Calculated properties

| compound | system | method | remark | result |
|---|---|---|---|---|
| amorphous SiO2 surface with 1.4 free OH/nm² | etch step (*O)SiF3 + HF(g) → *OH + SiF4(g) (HF breaking the last Si-O back bond, with a neighbouring group of the surface as the proton's relay; once the site has reacted with 2 HF), four-coordinate Si site, Si-F = 1.56/1.57/1.58 Å and Si-O = 1.59 Å in the initial state, 1.59 Å bond dissociates, 1.45 nm² periodic cell | r2SCAN+rVV10 | one patch of a glass that a learned potential made; one site of one small amorphous model; the surface is metastable, as it has a lower form | change in the cell's outward dipole (after the step, with any gaseous product gone, from the surface before the step) 0.57 e Å |
| Si(100)-(2×1), with one Cl on each dimer atom | etch step (*Si)2(*SiCl)Si• + HCl(g) → (*Si)2(*SiCl)SiCl + H(g) (the dangling bond taking Cl from HCl), 1.18 nm² cell | r2SCAN+rVV10 | - | change in the cell's outward dipole (after the step, with any gaseous product gone, from the surface before the step) -0.05 e Å |
| H/Ge(100)-(2×1) with H-Ge-Ge-H dimers | etch step (*Ge)2(*GeH)GeH + H2O(g) + NH3(g) → (*Ge)2(*GeH)Ge(OH) + H2(g) + NH3(g) (H2O replacing H, with NH3 as the proton's relay), 1.28 nm² supercell | r2SCAN+rVV10 | - | change in the cell's outward dipole (at the transition state, from the surface before the step) 0.55 e Å; Hirshfeld charge of the reacting Ge atom (at the transition state) 0.17 e; Hirshfeld charge of the reacting O atom (at the transition state) -0.31 e; Hirshfeld charge of the reacting N atom (at the transition state) -0.11 e; change in the cell's outward dipole (after the step, with any gaseous product gone, from the surface before the step) -0.02 e Å |
| H-terminated Si0.5Ge0.5(100)-(2×1) with one H per dimer atom | etch step (*Si)Ge(OH)3 + H2O(g) → *SiH + Ge(OH)4(g) (H2O breaking the last Ge-Si back bond; once the site has reacted with 2 H2O), four-coordinate Ge site, Ge-O = 1.78/1.79/1.80 Å and Ge-Si = 2.39 Å in the initial state, 2.39 Å bond dissociates, 1.22 nm² periodic cell | r2SCAN+rVV10 | may include the relief of strain in an etched pit; one random arrangement of the alloy | change in the cell's outward dipole (after the step, with any gaseous product gone, from the surface before the step) -0.04 e Å |
| amorphous Si3N4 with F and NH surface densities of 4.3 and 4.3 nm⁻², respectively | etch step F2(g) → F (on a further H) + F (on a further N), with the surface's N-H parted, which frees HF (the first reaction of F2 near the Si-N back bond of (*N)3SiF), at a site with one N that starts bonded to Si at 1.74, Si at 1.77 and Si at 1.79 Å, 1.16 nm² cell | r2SCAN+rVV10 | its edge-sharing tetrahedra may be unusually reactive; one patch of a glass that a learned potential made; one site of one small amorphous model; the surface is metastable, as it has a lower form | change in the cell's outward dipole (with the products adsorbed, from the surface before the step) -0.49 e Å |